Task: estimate the transition-state theory on r²SCAN+rVV10 result for the reaction Si(OH)(OtBu)3 → C12H27O4Si* + H* (by O-H scission; Si(OH)(OtBu)3 = tris(tert-butoxy)(hydroxy)silane) at a full inhibitor layer of aniline (bound by aniline → C6H6N* + ½ H2; 1.9 per nm²) on bare Ru(0001) slab (1.57 nm² supercell, gas pressure 10 Pa) (remark: not checked against measurements; assumes that the H is carried off; with estimated vibrations).
Answer: log10 of the site-normalized net reaction rate in s⁻¹ at 150 °C, with competing channels neglected 4.2, log10 of the site-normalized net reaction rate in s⁻¹ at 250 °C, with competing channels neglected 4.1 and log10 of the site-normalized net reaction rate in s⁻¹ at 350 °C, with competing channels neglected 4.1

Q: What does rev-vdW-DF2//r²SCAN+rVV10 give for the reaction Mo(C6H6)2 → C12H11Mo* + H* (by C-H scission) at a full inhibitor layer of butanethiol (bound by BuSH → C4H9S* + ½ H2; 6.1 per nm²), less one molecule per cell, on bare W(110) slab (1.48 nm² of surface per supercell) (remark: not checked against measurements; a structure isn't fully relaxed; the inhibitors move aside, over an unknown barrier; the reference layer relaxed to a lower form)?
A: The reaction energy with the products still adsorbed, referenced to the separated reactants is 1.05 eV.